DFT results

Task: estimate the TM result for HgSbAs (11-20) in R3m (film 3.9 angstroms in thickness) (remark: doubtful: it includes the strain energy of another functional's geometry).
Answer: surface energy 0.42 J m-2

Q: What does PET-OMAD-S (machine-learned potential) give for NaGeP (11-20) in P6_3mc (film 9.0 angstroms in thickness)?
A: The surface energy is 0.75 J m-2.

Q: What does PBEsol give for CoFe6 (0001) in R-3m (film 11.3 angstroms in thickness)?
A: The surface energy is 3.20 J m-2.

Q: What does rigid-ion Morse (force field) give for the (100) surface of Zr2TiO6 in P42/mnm (7.1 Å film)?
A: The surface energy is 2.29 J m-2.

Task: estimate the HSE06 result for the (100) surface of LiSr2RuO6 in I4/m (10.9 Å film) (remark: doubtful: it includes the strain energy of another functional's geometry).
Answer: surface energy 0.37 J m-2

Q: What does HSE06 give for the (11-20) surface of MgZnIn in P-6m2 (9.3 Å film) (remark: doubtful: it includes the strain energy of another functional's geometry)?
A: The surface energy is 0.59 J m-2.

Q: What does HSE06 give for CuCaO2 (001) in Cmcm (film 5.7 angstroms in thickness) (remark: doubtful: it includes the strain energy of another functional's geometry)?
A: The surface energy is 1.08 J m-2.

Q: What does MACE-MPA-0 (machine-learned potential) give for USbSe (100) in P4/nmm (film 4.1 angstroms in thickness)?
A: The surface energy is 0.52 J m-2.

Task: estimate the PBEsol result for FeV11 (001) in Immm (film 18.6 angstroms in thickness).
Answer: surface energy 2.86 J m-2

Task: estimate the HSE06 result for LaBaTe2 (10-10) in R-3m (film 4.0 angstroms in thickness) (remark: doubtful: it includes the strain energy of another functional's geometry).
Answer: surface energy 0.68 J m-2

Task: estimate the r2SCAN result for the (100) surface of MgGa2Al2 in I4/mmm (8.2 Å film).
Answer: surface energy 0.83 J m-2

Q: What does HSE06 give for SnCuZr (11-20) in P-6m2 (film 6.6 angstroms in thickness) (remark: doubtful: it includes the strain energy of another functional's geometry)?
A: The surface energy is 1.55 J m-2.

Task: estimate the r2SCAN result for Y2Mg (001) in Cmcm (film 10.8 angstroms in thickness).
Answer: surface energy 1.03 J m-2

Task: estimate the SCAN+rVV10 result for ZnHg4CdS6 (010) in Cm (film 18.4 angstroms in thickness) (remark: doubtful: it includes the strain energy of another functional's geometry).
Answer: surface energy 0.34 J m-2

Q: What does PBEsol give for Pd5V2 (001) in C2/c (film 10.5 angstroms in thickness)?
A: The surface energy is 2.16 J m-2.

Task: estimate the r2SCAN result for ZnMnF4 (010) in P2_1/c (film 9.6 angstroms in thickness) (remark: not the ground state).
Answer: surface energy 0.64 J m-2